Computed values

| Formula | Symmetry | Case | Method | Remark | Result |
|---|---|---|---|---|---|
| Ge atom at the [12̄10]-axis symmetric tilt grain boundary on the (202̄1) plane of hcp Ru | - | segregation site: most open Ru, boundary area per solute atom = 0.72 nm² | r²SCAN | this method missed its lab check | E_seg relative to a substitutional site in bulk Ru (negative if bound) -0.59 eV |
| the reaction CHC(C)OH* → CHC(C)O* + H* on Ir(100) | - | - | r²SCAN+rVV10//rev-vdW-DF2 | not checked against measurements | ΔrE for separately adsorbed species -0.13 eV |
| low-density non-crystalline InGaZnO₄ (mass density 4.75 g/cm³) | - | In atom (bonded to 6 O; 3.69 Å from the defect) at an O vacancy (charge +2; the missing O was bonded to 3 In and 1 Ga; nearest metals In at 2.0 Å, In at 2.2 Å, Ga at 2.4 Å, In at 2.8 Å and Zn at 3.6 Å) | HSE06 on r²SCAN geometries | such values missed their lab check, which had only other elements; a learned potential made the glass; includes a lasting rearrangement of the glass | C_Q(¹¹⁵In) -257 MHz |
| 4H-SiC | P63mc | As on Si's site next to F on C's site, 4H polytype, charge 0, on the Si site with 4 C at 1.89 to 1.90 Å and the C site with 4 Si at 1.89 Å | r²SCAN | - | Bader charge on a single Si atom at 2.2 Å from the defect centre 2.29 e; Bader charge on a single C atom at 2.4 Å from the defect centre -2.30 e; Bader charge on a single Si atom at 2.4 Å from the defect centre 2.85 e; Bader charge on a single Si atom at 2.5 Å from the defect centre 1.87 e; Bader charge on a single C atom at 2.7 Å from the defect centre -2.31 e; Bader charge on a single C atom at 2.8 Å from the defect centre -2.64 e |
| amorphous Ga-Zn oxide (Ga:Zn = 5:1) | - | nearest metal to an H on metal at interstitial H (charge -1) | LAK on r²SCAN geometries | such values missed their lab check; a learned potential made the glass; some sites include a lasting rearrangement of the glass; most sites probably have a lower form | largest absolute ⁷¹Ga NQCC (C_Q) across 26 sites where that atom is Ga 35.7 MHz; ⁷¹Ga NMR C_Q magnitude spread (1σ, 26 sites where that atom is Ga) 7.4 MHz; mean ⁷¹Ga NQCC magnitude C_Q, averaged over the 11 sites bonded to 3 O and 1 H 21.5 MHz; mean ⁷¹Ga NQCC magnitude C_Q, averaged over the 13 sites bonded to 4 O and 1 H 22.8 MHz |
| adsorbate-free Al(111) | - | band of the antisymmetric N-C stretch of CH3 bonded to N (mixed with the rock of CH3 bonded to N; the higher in wavenumber of 2 such; one mode per cell) at the reacting site before the step SiMe3* → SiMe2* + Me* (earlier: SiMe3(NMe2) dissociates at its bond to NMe2), 1.1 nm² surface cell | r²SCAN+rVV10 | - | ⟨d⟩ of the stretching bonds 1.474 Å; Cartesian spring constant between the bonded atoms along the internuclear axis 17.3 eV/Å²; proportion of the band due to the named motion 55 % |
| adsorbate-free Ti(0001) | - | reaction CoCp(CO)2 → Co(C5H5)(CO)* + CO* (dissociative adsorption), 1.19 nm² supercell | r²SCAN+rVV10 | not checked against measurements; r2SCAN+rVV10's magnetism here may be an artefact | energy of the product relative to the separated reactants -6.69 eV; reaction energy at the most stable site found, from separated reactants to product -7.30 eV |
| hydroxylated wurtzite ZnO(0001), with 5.6 bridging OH per nm² | - | surface O atom (bonded to H and Zn, and to In of the adsorbate; donating an H bond to O; 0.5 Å above the adsorbate-free surface's top heavy atom) beside the adsorbed product of the step O-H* + InEt3 → O-InEt2* + C2H6, coverage 0.92 per nm² | r²SCAN+rVV10 | the slab has an unscreened polarization field; the product may have lower forms | O–H bond length 0.97 Å; O–Zn bond length 1.97 Å; bond length between surface O and adsorbate In 2.18 Å; H···A contact length of the donated hydrogen bond (A = O) 2.05 Å |
| α-Al₂O₃ | - | aluminum-site tantalum (Ta_{Al}), net spin moment: 2 μB for charge 0, 3 μB for charge -1 | DD-r²SCAN + one-dimensional multiphonon theory with HSE06 coupling | such values missed their lab check badly, and real capture can be far faster | direct non-radiative multiphonon capture cross-section for electrons at room temperature, defect initially in charge state 0 1e-17 cm² |
| dimerized Si₀.₅Ge₀.₅(100)-(2×1) with all dimer atoms singly capped by chlorine | - | etch step (*Ge)2SiCl2 + H(g) → (*Ge)SiHCl2 + *Ge• (H• breaking the Si-Ge back bond, from the Si side; once the site has reacted with 1 Cl2), initial bond lengths of one Si at the site: Si–Cl 2.03, 2.09 Å and Si–Ge 2.37, 2.43 Å, 2.43 Å bond cleaved, 1.22 nm² cell | r²SCAN+rVV10 | this method missed its lab check on barriers; a lower path may exist; for an etchant aimed at that atom, though a free one may go elsewhere; includes the strain of a crowded layer; one random arrangement of the alloy; semilocal DFT tends to lower or remove radicals' barriers; the saddle may be that of another motion | activation barrier relative to the adsorbed reactants 0.03 eV; barrier height relative to the separated reactants -0.04 eV; backward barrier 1.63 eV; overall reaction barrier, taken as the greatest climb from any state to one after it 0.03 eV |
| Ti diffusion along the coincidence interface of Cu(111) with Ru(0001) | - | commensurate 13:12 supercell, rotated 16.1°, with Ru strained -2.7%/-2.7% | r²SCAN | this method missed its lab check; an idealized interface | substitutional Ti energy relative to the most stable Ti site there 0.00 eV; relative energy of the substitutional Ti–vacancy pair on Cu sites, referenced to the most stable Ti state there 0.76 eV |
| baddeleyite-type HfO₂ | - | oxygen-site sulfur complexed with hafnium-site scandium (S_{O}–Sc_{Hf}), 0 charge state, spin-1/2, at the O site with 3 Hf neighbors at an average distance of 2.08 Å, near-C1 symmetry | DD-PBE0 on HSE06 geometries | this charge is never the stable one | sum of Hf atomic spin populations 0.02 electrons; sum of O atomic spin populations 0.43 electrons; sum of S atomic spin populations 0.54 electrons; sum of Sc atomic spin populations 0.02 electrons |